r2SCAN predicts that monoclinic La3YSc4O12 in Pm has a u_rms(La) along a at 298 K of 0.072 Å, an rms displacement of La along the b axis at 298 K of 0.072 Å, a u_rms of La along c at 298 K of 0.071 Å, a u_rms(Y) along a at 298 K of 0.074 Å, an rms displacement of Y along the b axis at 298 K of 0.086 Å and a u_rms of Y along c at 298 K of 0.067 Å.
r2SCAN predicts that triclinic BiNbO4 in P-1 has a u_rms(Bi) along a at 298 K of 0.087 Å, an rms displacement of Bi along the b axis at 298 K of 0.085 Å, a u_rms of Bi along c at 298 K of 0.090 Å, a u_rms(Nb) along a at 298 K of 0.067 Å, an rms displacement of Nb along the b axis at 298 K of 0.069 Å and a u_rms of Nb along c at 298 K of 0.065 Å.
r2SCAN predicts that triclinic InPO4·H2O in P-1 has a u_rms(P) along a at 298 K of 0.072 Å, an rms displacement of P along the b axis at 298 K of 0.068 Å, a u_rms of P along c at 298 K of 0.069 Å, a u_rms(O) along a at 298 K of 0.094 Å, an rms displacement of O along the b axis at 298 K of 0.092 Å and a u_rms of O along c at 298 K of 0.116 Å.
r2SCAN gives GaSb3(PO4)6 in R3 a u_rms of Ga along c at 298 K of 0.067 Å, an rms vibrational amplitude of gallium in a direction perpendicular to c at 298 K of 0.069 Å, a u_rms of Sb along c at 298 K of 0.061 Å, an rms vibrational amplitude of antimony in a direction perpendicular to c at 298 K of 0.060 Å, a u_rms of P along c at 298 K of 0.069 Å and an rms vibrational amplitude of phosphorus in a direction perpendicular to c at 298 K of 0.065 Å.